Calculated properties

| formula | space group | system | method | remark | result |
|---|---|---|---|---|---|
| CrSnSbO6 | P42nm | - | Boltzmann equation in the hybrid HSE06 | - | wave-like tunneling fraction of κ$_{L}$ at 300 K from the Boltzmann transport equation with HSE06 0.83 %; mean fractional phonon linewidth ⟨Γ/ω⟩ at T = 300 K from HSE06 0.6 % |
| Hf$_{8}$ON$_{2}$ | C2/m, monoclinic | - | r2SCAN | - | average volume per atom 16.7 A^3/atom |
| SnIn$_{2}$ZnP$_{4}$ | I$\bar{4}$, tetragonal | - | Slack's formula on r²SCAN+rVV10's elastic constants | - | lattice thermal conductivity estimated with the Slack equation at 300 K 6.45 W m-1 K-1 |
| La$_{3}$NaTe$_{4}$ | I4/mmm, tetragonal | - | r²SCAN+rVV10 | - | average volume per atom 33.6 A^3/atom |
| rhombohedral Lu6MoO12 | R-3 | - | r2SCAN | - | max. principal κ$_{L}$ (300 K, BTE, r2SCAN) 3.86 W m-1 K-1 |
| AlTlTe$_{2}$ | I4/mcm, tetragonal | - | r²SCAN+rVV10 | - | frequency of the softest optical mode at the Brillouin-zone center 23 cm^-1; frequency of the highest optical mode at the Γ point (LO–TO splitting included) 342 cm^-1; maximum principal static relative permittivity 40.5 |
| Sc$_{2}$GeTe$_{4}$ | C2/m, monoclinic | temperature: 600, bands: hse06, carriers: holes, doping: 19 | perturbation theory (r²SCAN) | - | AMSET input high-frequency relative permittivity 15.2 |
| In$_{3}$Zr$_{5}$C | P6$_{3}$/mcm, hexagonal | - | r2SCAN | - | E$_{form}$ -0.55 eV atom⁻¹ |
| Pd$_{5}$Ca$_{4}$P$_{5}$ | Cmcm, orthorhombic | - | r²SCAN+rVV10 | - | bulk modulus B 103 GPa |
| V$_{10}$Ca$_{3}$O$_{25}$ | P1, triclinic | - | r²SCAN+U | the magnetic order is undecided | maximum local magnetic moment 0.69 μB; μ_0M_s 0.15 T; energy by which FM order is favored over the best competing order 0.0 meV per magnetic atom |
| ordered Mg$_{0.4}$Cd$_{0.2}$Zn$_{0.4}$S | Imm2, orthorhombic | - | r²SCAN+rVV10 | - | ρ 3.47 g/cm³; energy above the lowest-energy combination of other phases 35 meV per atom; cohesive energy 3.55 eV atom⁻¹ |
| ZnHoCsTe$_{3}$ | Cmcm, orthorhombic | - | Boltzmann equation in the hybrid HSE06 | - | wave-like tunneling fraction of κ$_{L}$ at 300 K from the Boltzmann transport equation with HSE06 9.68 %; ratio of maximum to minimum directional lattice thermal conductivity at 300 K from the Boltzmann transport equation with HSE06 4.48; lattice contribution to the thermal conductivity at 300 K, minimized over direction (Boltzmann equation, HSE06 hybrid functional) 0.28 W m-1 K-1; average phonon linewidth as a percentage of frequency at 300 K from a BTE calculation at the HSE06 level 2.93 %; average lattice thermal conductivity at 300 K (HSE06) 0.751 W m-1 K-1 |
| Cu$_{3}$GeSe$_{4}$ | I$\bar{4}$2m, tetragonal | - | r²SCAN+rVV10, from the Fermi surface | - | mean plasma energy ħω_p 3.06 eV |
| TlCu4S3 | P4/mmm | (001) surface | r2SCAN | - | surface energy γ 0.21 J m-2 |
| AgZn2GaSe2S2 | Cm | - | AMSET without the carriers' screening of phonons (r²SCAN's bands fitted to HSE06's, with spin-orbit coupling) | - | POP share of the total electron scattering rate at 600 K (pure crystal) 96 %; AMSET n-type PF_best/PF_worst at 600 K and the optimal doping for the best axis 1.9; AMSET-calculated best-axis power factor (PF) at 600 K, maximized over electron concentration 5.5 μW/(cm K²); electrical conductivity at an electron concentration of 10¹⁹ cm⁻³ and 600 K (AMSET) 86 S/cm; electron mobility at n = 10¹⁹ cm⁻³ and 600 K (AMSET) 54 cm2/V·s |
| Tb3FeB7 | Cmcm, No. 63 | - | r2SCAN | - | G-modulus 144 GPa; Young's modulus 336 GPa |